Calculated properties

Task: estimate the r²SCAN result for Pd13B2 (space group P-1, #2).
Answer: elastic tensor component C44 44.0 GPa, elastic tensor component C55 43.3 GPa, elastic tensor component C66 43.0 GPa, elastic tensor component C14 -10.3 GPa, elastic tensor component C15 3.5 GPa and elastic tensor component C16 16.1 GPa

Task: estimate the r²SCAN result for Ti2NbFe3 (space group P4/mmm, #123).
Answer: saturation magnetisation μ_0M_s 0.28 T and spin polarization at the Fermi level 10 %

Q: What does r²SCAN give for C3H5F5O2S (space group P2_1/c, #14)?
A: The r2SCAN band gap before spin-orbit correction is 5.07 eV.

Q: What does r²SCAN give for Rb3HgF6 (space group P21/c)?
A: The volume is 21 Å³ per atom.

Q: What does r²SCAN+U give for BaSr4Fe5O15 (space group P4/mmm)?
A: The compression modulus is 161 GPa.

Q: What does r²SCAN+rVV10 give for Cs5Mn2S6 (space group C2/c, #15)?
A: The volume is 33 Å³ per atom.

Q: What does r²SCAN+rVV10 give for BaPd2Bi (space group Pmmn, #59)?
A: The ΔHf is -0.7 eV atom⁻¹.

Q: What does r²SCAN give for La6CrO12 (space group R-3)?
A: The Cr–O nearest-neighbor distance is 1.87 Å and the La–O nearest-neighbor distance is 2.32 Å.

Task: estimate the r²SCAN+rVV10 result for EuAl2Cl8 (space group P2/c, #13).
Answer: elastic tensor component C46 0.1 GPa

Task: estimate the r²SCAN result for SrMg6In2 (space group P4/mmm, #123).
Answer: average partial charge on strontium by Bader partitioning 1.37 e, average partial charge on magnesium by Bader partitioning 0.51 e and average partial charge on indium by Bader partitioning -2.22 e

Q: What does r²SCAN+rVV10 give for C12H8MnN4S2 (space group C2/c, #15)?
A: The elastic tensor component C44 is 8.2 GPa, the elastic tensor component C55 is 6.2 GPa, the elastic tensor component C66 is 11.2 GPa, the elastic tensor component C15 is -4.6 GPa, the elastic tensor component C25 is -4.1 GPa and the elastic tensor component C35 is 0.4 GPa.

Q: What does r²SCAN give for KCrZrS4 (space group Pm, #6)?
A: The mean combined spin moment of each Cr atom and the polarization it induces is 3 Bohr magnetons.

Q: What does r²SCAN give for RhPt3Ge4 (space group Pm, #6)?
A: The DOS at EF is 0.27 per eV per atom.

Q: What does HSE06 give for Gd3BiRu4O14 (space group R-3m, #166)?
A: The calculated band gap is 1.5 eV.

Q: What does r²SCAN give for K4Zn2SnSi (space group Amm2, #38)?
A: The Sn 5p PDOS per atom integrated over occupied states is 4.1, the band center ε_5p − E_VBM of occupied Sn states is -1.21 eV, the Si 3p PDOS per atom integrated over occupied states is 4.0 and the band center ε_3p − E_VBM of occupied Si states is -1.38 eV.

Q: What does r²SCAN shifted to the HSE06 gap give for Ca2Al2Sn2O9 (space group Pbcn, #60)?
A: The lowest photon energy with direct absorption coefficient α_dir ≥ 1 μm⁻¹ is 5.13 eV, the calculated absorption onset relative to the band gap is 0.30 eV, the lowest photon energy with direct absorption coefficient α_dir ≥ 10 μm⁻¹ is 5.76 eV, the coefficient of direct absorption for 589 nm light is 0.00 per μm and the theoretical maximum power conversion efficiency of a 0.5 μm thick solar cell from direct absorption is 0.0 %.

Task: estimate the r²SCAN+rVV10 result for RaCaMgP2 (space group Cmc2_1, #36).
Answer: ΔHf -1.2 eV atom⁻¹

Task: estimate the r²SCAN+SOC result for C10H16ClNO4 (space group P2_1/m, #11).
Answer: r²SCAN bandgap including SOC 4.41 eV

Task: estimate the r²SCAN result for Sr2PtGe3 (space group Pmm2, #25).
Answer: imaginary part of the interband dielectric function at 0.5 eV 20, imaginary part of the interband dielectric function at 0.75 eV 20, imaginary part of the interband dielectric function at 1 eV 18, imaginary part of the interband dielectric function at 1.25 eV 15, imaginary part of the interband dielectric function at 1.5 eV 15 and imaginary part of the interband dielectric function at 2 eV 17

Q: What does HSE06 give for ordered CsBr0.2Cl0.8 (space group I4/m, #87)?
A: The calculated Eg^dir is 5.77 eV and the bandgap calculated with spin–orbit coupling (SOC) is 5.69 eV.

Q: What does r²SCAN shifted to the HSE06 gap give for SiO2 (space group P2/c)?
A: The lowest photon energy with direct absorption coefficient α_dir ≥ 1 μm⁻¹ is 9.09 eV, the calculated absorption onset relative to the band gap is 1.59 eV, the lowest photon energy with direct absorption coefficient α_dir ≥ 10 μm⁻¹ is 9.51 eV, the coefficient of direct absorption for 589 nm light is 0.00 per μm and the theoretical maximum power conversion efficiency of a 0.5 μm thick solar cell from direct absorption is 0.0 %.

Task: estimate the r²SCAN result for ScZnSi (space group P6_3/mmc, #194).
Answer: average partial charge on scandium by Bader partitioning 1.53 e, average partial charge on zinc by Bader partitioning -0.45 e and average partial charge on silicon by Bader partitioning -1.09 e

Q: What does r²SCAN+rVV10 give for Ba2BiTe4 (space group C2/m, #12)?
A: The C_abs/V of a small sphere in water (400–700 nm) is 24 μm²/μm³ and the C_abs/V of a small sphere in water (700–1350 nm) is 6.3 μm²/μm³.

Q: What does r²SCAN+rVV10 give for AuTa2Se6 (space group C2/m, #12)?
A: The calculated band gap is 0.0 eV.